Q: What does scalar-relativistic Hartree-Fock give for the C + Ne system (two neutral atoms in free space) (state: lowest found, energy reference: free atoms) (remark: not checked against measurements)?
A: The interatomic potential energy U(r) at r = 1.3 Å is 4.094 eV, the interatomic potential energy U(r) at r = 1.4 Å is 3.006 eV, the interatomic potential energy U(r) at r = 1.5 Å is 2.213 eV, the interatomic potential energy U(r) at r = 1.6 Å is 1.621 eV, the interatomic potential energy U(r) at r = 1.8 Å is 0.847 eV and the interatomic potential energy U(r) at r = 2 Å is 0.427 eV.